Computed values

According to GGA-PBEsol, Sc2In2Al3N7 (R3m) (-2% biaxial strain in the (0001) plane) has a m_e* of 0.49 mₑ. At the GGA-PBEsol level, Y2O3 (yttrium sesquioxide) (#11) ((010) biaxial strain, ε = -0.75%) shows a m_e* of 0.97 mₑ. According to GGA-PBE, RbH8GaN4 (#85) has a m_e* of 0.41 mₑ. At the GGA-PBE level, Sr2PbSnO6 (#87) shows a m_e* of 0.27 mₑ. According to GGA-PBE, LaLuO3 (R-3c) (remark: doubtful) has a m_e* of 5.22 mₑ. According to DFT-LDA, BaSrTiSnO6 (#47) (remark: doubtful) has a m_e* of 1.64 mₑ. According to GGA-PBEsol, Cs2SnBr3I3 (#160) has a m_e* of 0.21 mₑ. According to r²SCAN, Ca2H3PO6 (#189) has a m_e* of 0.59 mₑ. At the GGA-PBE level, GaIn2BN4 (#6) shows a m_e* of 0.15 mₑ. At the DFT-LDA level, vacancy-ordered double perovskite cesium chlorostannate (+1.6% strain applied along the [001] axis) shows a m_e* of 0.43 mₑ. According to WC, Ba2TiPbO6 (#123) has a m_e* of 0.27 mₑ. According to r²SCAN+rVV10, ordered WSe0.25S1.75 (#8) ((100) biaxial strain, ε = -2%) (remark: doubtful) has a m_e* of 0.47 mₑ. According to GGA-PBEsol, ordered CaZr0.5Ti0.5O3 (#123) has a m_e* of 0.65 mₑ. At the GGA-PBEsol level, PbLaScO4 (I4mm) (+1.5% uniaxial strain along [001]) shows a m_e* of 0.45 mₑ. According to r²SCAN, spinel Y2CdS4 ((001) biaxial strain, ε = -1.5%) has a m_e* of 0.26 mₑ. According to DFT-LDA, α-anhydrous magnesium sulfate (-0.75% strain applied along the [010] axis) has a m_e* of 0.50 mₑ. According to GGA-PBE, ordered BaHf0.5Zr0.25Ti0.25O3 (#107) (-1.5% strain applied along the [100] axis) has a m_e* of 0.74 mₑ. At the GGA-PBEsol level, ordered Ga0.5Al0.5N (#156) (ε_biax = +4.5% in the (0001) plane, all other strains zero) shows a m_e* of 0.20 mₑ. At the r²SCAN level, monoclinic hafnium(IV) oxide (+0.8% strain applied along the [010] axis) shows a m_e* of 1.39 mₑ. According to rev-vdW-DF2, α-molybdic anhydride ([010]–[100] shear strain: +3.6%) has a m_e* of 0.94 mₑ. In the lab, CuI (F-43m) shows an electron mass of 0.3 m_e (from emission band temperature shift, exciton-electron collision emission). According to r²SCAN, γ-copper monoiodide (#216) has a m_e* of 0.18 mₑ. At the DFT-LDA level, AlB7N8 (#8) (under an applied pressure of 2 GPa) (remark: doubtful) shows a m_e* of 0.99 mₑ. According to GGA-PBE, TaNbO5 (#10) (ε_biax = +2.25% in the (001) plane, all other strains zero) has a m_e* of 1.24 mₑ. At the GGA-PBE level, WTeMo2O12 (#75) ((100) biaxial strain, ε = -2.25%) (remark: doubtful) shows a m_e* of 0.23 mₑ.